Simulation summary

| Compound | Symmetry | Case | Theory | Remark | Result |
|---|---|---|---|---|---|
| amorphous HfO2 with 6.7 F per nm² | - | reaction Hf* + 4 F* + HI(g) → Hf vacancy + HfF3I(g) + HF(g) at a top Hf atom (originally bonded to 5 F and 1 O), 1.19 nm² cell | rev-vdW-DF2//r²SCAN+rVV10 | r2SCAN+rVV10 missed its lab check on which materials etch; one patch of a glass that a learned potential made; the surface is metastable, as it has a lower form | total reaction energy per atom removed 3.77 eV |
| imidazole adsorbed on Ru(0001), with a full layer of H in fcc hollows | - | adsorbed without dissociation, 0.99/nm² | vdW-DF2 | not checked against measurements | adsorption energy, defined as E(adsorbate/surface) − E(surface) − E(free adsorbate) -0.40 eV |
| hydroxylated monoclinic ZrO2 (-111) surface with a bridging OH density of 4.5 nm⁻² | - | tetrakis(dimethylamido)zirconium adsorbed on a full inhibitor layer of bis(dimethylamino)dimethylsilane (bound by SiMe2(NMe2)2 + H* → SiC4H12N* + C2H7N; 2.3 per nm²), 1.33 nm² supercell | transition-state theory on HSE06-D3(BJ)//r²SCAN+rVV10 | not checked against measurements; the reference layer relaxed to a lower form; with estimated vibrations | log10(k_des/s⁻¹) for molecular desorption at 150 °C 12.0 |
| amorphous CaMgSi2O6 network | - | reaction Si-O + H2O → Si-OH + H-O of one molecule with one Si-O bond, one representative site: d(Si–O) = 1.62 Å, attacked Si neighbors 4 O, leaving O neighbors 1 Si + 2 Ca, ∠Si–O–X = 94°, 108° from this bond | PBE0-D3(BJ) on r²SCAN+rVV10 geometries | barely checked against measurements; a learned potential made the glass; other bonds change too; probably about 0.2 eV too low, to judge by coupled cluster on molecules; the search is unsure in glasses with a metal; the highest of 2 saddles; a higher saddle may lie on the way | energy of the transition state with respect to the separated reactants (free molecule and glass) 1.08 eV |
| clean (010)-oriented NiSi surface (Pnma convention, b shorter than a and c) | - | Pt atom (in C8H13Pt; bonded to 7 C, and to Si of the surface) of reacted Pt(MeCp)Me3 (split into C8H13Pt (on Si) and CH3 (on Si)), surface coverage 0.89 nm⁻² | r²SCAN ΔSCF on r²SCAN+rVV10 geometries | its lab check passed, but had no case like this; the thin slab distorts; the surface is metastable, as it has a lower form; its calibration, in a metal, may not carry over; other products may be lower; less sure for a transition metal in a compound | Pt 4f7/2 core-level binding energy relative to EF (calibrated against one experimental peak) 73.32 eV |
| (0001)-oriented β-Si3N4 with 6.0 NH2 and 6.0 NH surface species per nm² | - | band of the symmetric N-H stretch of NH2 bonded to Si (one mode per cell) at the reacting site before the step N-MoF5* + N2H4 → N-MoF4(NHNH2)* + HF (earlier: MoF6 binds at N-H and loses F as HF; one surface proton had also moved), cell area 1.5 nm² | rev-vdW-DF2 | not checked against measurements | absolute IR intensity A per cell (E-field perpendicular to the surface) 5.5 km/mol |
| ZnInGaO4 | R3m | Mg on Zn's site, ordered model, neutral, 1e20 defects/cm³ | PBEsol (partly with r²SCAN force constants) + T-matrix and Boltzmann transport | the same calculation in r2SCAN missed its lab check; the real, disordered material conducts heat much less well | phonon thermal conductivity normal to the c-axis at 300 K 23.9 W m⁻¹ K⁻¹; lattice thermal conductivity along the c axis at 300 K 18.1 W m⁻¹ K⁻¹ |
| gas-phase ion-pair formation e⁻ + SbH2(NHMe) → SbH(NHMe)⁺ + H⁻ + e⁻ | - | - | PBE0-D3(BJ)//ωB97X-D3(BJ) | not checked against measurements | thermochemical threshold at 0 K 8.98 eV |